DFT results

compound  symmetry  system  theory  result
NaAg2(3 1 1) surface  #227  -  r2SCAN  E_vac − E_F 3.47 eV
Hf4GaSnC2  #187  spin-orbit: if heavy  the Boltzmann equation for a metal (r2SCAN, scaled by Ziman's formula, with PBEsol's spin-orbit correction)  phonon-limited resistivity at 77 K from the Ziman formula (r2SCAN, including any spin-orbit correction) 3.00 micro-ohm cm